{"compound": "GaInN₃Sc", "space_group": "P3m1, trigonal", "system": "+1.5% equibiaxial strain in (0001)", "method": "GGA-PBEsol", "remark": "doubtful", "mean in-plane stress, positive in tension [GPa]": 6.662}
{"compound": "zinc blende SZn", "space_group": "F4̄3m, cubic", "system": "(001) biaxial strain, ε_∥ = +3%, ε_⊥ = 0", "method": "GGA-PBEsol", "remark": "doubtful", "mean in-plane stress, positive in tension [GPa]": 4.371}
{"compound": "ZnTe", "space_group": "F-43m", "system": "+1% biaxial strain in the (001) plane, other dimensions held", "method": "GGA-PBEsol", "remark": "doubtful", "mean in-plane stress, positive in tension [GPa]": 1.030}
{"compound": "wurtzite OZn", "space_group": "P6₃mc, hexagonal", "system": "(0001) biaxial strain, ε_∥ = +3.6%, ε_⊥ = 0", "method": "GGA-PBEsol", "mean in-plane stress, positive in tension [GPa]": 10.29}
{"compound": "tetragonal O₃PbTi", "system": "+1.6% equibiaxial strain in (001)", "method": "GGA-PBEsol", "remark": "doubtful", "mean in-plane stress, positive in tension [GPa]": 2.463}
{"compound": "wurtzite GaN", "space_group": "P63mc", "system": "-1.5% biaxial strain in the (0001) plane", "method": "GGA-PBEsol", "remark": "doubtful", "mean in-plane stress, positive in tension [GPa]": -6.704}
{"compound": "AsBGaN", "space_group": "P6̄m2, hexagonal", "system": "+1% equibiaxial strain in (0001)", "method": "PBE+D3(BJ)", "remark": "doubtful", "mean in-plane stress, positive in tension [GPa]": 5.110}
{"compound": "zinc-blende GaAs", "space_group": "F-43m", "system": "+3% biaxial strain in the (001) plane", "method": "GGA-PBEsol", "remark": "doubtful", "mean in-plane stress, positive in tension [GPa]": 2.966}
{"compound": "CaGaHSi", "space_group": "P3m1, trigonal", "system": "+1.5% equibiaxial strain in (0001)", "method": "GGA-PBEsol", "remark": "doubtful", "mean in-plane stress, positive in tension [GPa]": 2.551}
{"compound": "delafossite CuGaO₂", "space_group": "R3̄m, rhombohedral", "system": "+1% equibiaxial strain in (0001)", "method": "DFT-LDA", "remark": "doubtful", "mean in-plane stress, positive in tension [GPa]": 2.552}
{"compound": "β′-AgMg", "system": "+3% equibiaxial strain in (001)", "method": "r2SCAN meta-GGA", "remark": "doubtful: the k-mesh, or the interpolation on it, may be too coarse", "mean in-plane stress, positive in tension [GPa]": 2.709}
{"compound": "ordered Ga₀.₅Al₀.₅P", "space_group": "P4̄m2, tetragonal", "system": "+2.4% equibiaxial strain in (110)", "method": "GGA-PBEsol", "remark": "doubtful", "mean in-plane stress, positive in tension [GPa]": 2.951}
{"compound": "PtCoO2", "space_group": "R-3m", "system": "+4.5% biaxial strain in the (0001) plane, other dimensions held", "method": "r2SCAN meta-GGA", "mean in-plane stress, positive in tension [GPa]": 19.61}
{"compound": "delafossite AlCuO₂", "space_group": "R3̄m, rhombohedral", "system": "-0.5% equibiaxial strain in (0001)", "method": "GGA-PBEsol", "remark": "doubtful", "mean in-plane stress, positive in tension [GPa]": -1.817}